Calculated properties

crystal & space group & method & remark & energy of mixing from Ni5O8 and Ni5S8 in the C2/m structure [meV/atom] \\
\hline
Ni5S5O3 & Cm & GGA-PBEsol & doubtful: the cell and its end members may not have kept one structure & 84.36 \\